Simulation summary

At the rSCAN level, trigonal Cu2CdBaP2 (space group P-3m1, No. 164) (remark: doubtful: it includes the strain energy of another functional's geometry) shows a formation energy per atom of -0.47 eV/atom. At the HSE06 level, trigonal Ta2Hf3SbN6 (space group P3m1, No. 156) shows a density of states N(E) averaged over approximately EF ± 0.4 eV of 0.117 states/eV per atom. At the PBEsol level, hexagonal AgGdO2 (space group P6_3/mmc, No. 194) shows a mean atomic volume of 16.8 Å³ per atom. According to PET-OMAD-S (machine-learned potential), monoclinic Al4Cu2Ta3 (space group C2/m, No. 12) has a formation energy per atom of -0.16 eV/atom. At the MACE-MPA-0+D3(BJ) (machine-learned potential) level, trigonal InHgTeI (space group P3m1, No. 156) shows a mean atomic volume of 36.3 Å³ per atom. At the r2SCAN level, orthorhombic ZnHF (space group Pmn2_1, No. 31) shows an electron band mass of 0.34 m_0. At the PET-MAD-S 1.6 (machine-learned potential) level, orthorhombic Sc4CSeS (space group Imma, No. 74) shows a bulk modulus B0 of 82 GPa. According to HSE06, orthorhombic ordered Ga0.5Al0.5As0.25Sb0.75 (space group Pmm2, No. 25) (Pm order) has a computed band gap Eg of 0.92 eV. According to PBEsol+DMFT, trigonal Sn3MoS2Se6 (space group P3m1, No. 156) has a max. long-lived d moment (PM state) of 1.052 μ_B, a maximum equal-time d-shell moment of 2.112 μ_B and a quasiparticle mass renormalisation of 1.950. At the HSE12 level, InBi (space group P4/nmm) (+0.8% biaxial strain in the (110) plane) (remark: doubtful: the k-mesh, or the interpolation on it, may be too coarse) shows a density of states N(E) averaged over approximately EF ± 0.2 eV of 0.101 states/eV per atom. According to r2SCAN+rVV10, Ta4Au (space group Fmmm) has a computed band gap Eg of 0.00 eV. At the r2SCAN+rVV10 level, triclinic Sn2WS4Se2 (space group P1, No. 1) (Cm order) shows a mean atomic volume of 23.3 Å³ per atom. According to WC, tetragonal Al3MoTi4 (space group P4/mmm, No. 123) (on the lattice of Ti4MoRu3) has a density of states N(E) averaged over approximately EF ± 0.2 eV of 0.889 states/eV per atom. According to PBEsol, tetragonal AlAuTeSe (space group P4mm, No. 99) has a mean atomic volume of 21.7 Å³ per atom. According to LDA, orthorhombic Al4CoPt2Ir (space group Cmmm, No. 65) has a density of states N(E) averaged over approximately EF ± 0.2 eV of 0.295 states/eV per atom. At the PBEsol level, delafossite InCuO2 (-1.5% uniaxial strain along [1-100], other dimensions held) (remark: doubtful) shows an average high-frequency dielectric constant of 5.501 and a zero-frequency electronic refractive index (directional average) of 2.345. According to r2SCAN+D3(BJ), bromoform (CHBr3) (space group P6_3, No. 173) (at 1.5 GPa) (remark: without LO-TO splitting) has an ω_max(Γ) of 3164 1/cm. According to PBEsol, GdSH (space group P4/nmm) (at 2 GPa) has a maximum local spin moment of 6.784 μ_B. At the PBEsol level, orthorhombic NiPt6Co2Fe3 (space group Amm2, No. 38) (at 4.5 GPa) shows a lattice parameter a of 2.663 Å, a b lattice parameter of 5.338 Å, a unit cell dimension c of 21.83 Å, a ρ of 16.20 g/cm3, a ⟨dNN⟩ of 2.608 Å and a shortest Ni nearest-neighbour distance of 2.612 Å. At the PBEsol level, monoclinic SnIn2GeO7 (space group Cm, No. 8) shows a formation energy per atom of -1.65 eV/atom. According to PBEsol, orthorhombic Ru4Nb3Ge4 (space group Immm, No. 71) has a density of states N(E) averaged over approximately EF ± 0.4 eV of 0.706 states/eV per atom. According to TPSSh, triclinic ordered Ba0.5Sr0.25Ca0.25Se0.75S0.25 (space group P1, No. 1) has a computed band gap Eg of 2.65 eV. At the PBEsol level, orthorhombic ordered Ga0.8Al0.2As0.6Sb0.4 (space group Imm2, No. 44) (at 2 GPa) shows an electron band mass of 0.04 m_0. According to PBEsol, trigonal Rh3Mn2Ge (space group P-3m1, No. 164) (at 6 GPa) has a density of states N(E) averaged over approximately EF ± 0.2 eV of 0.315 states/eV per atom, a near-EF spin polarization of 50.83 %, a maximum local spin moment of 3.575 μ_B, an E_MAE (easy axis > 0) of 0.023 meV atom⁻¹, a uniaxial magnetocrystalline anisotropy constant Ku (positive for easy axis) of 0.277 MJ/m³ and an element-resolved orbital moment for the most magnetic element of 0.022 μ_B.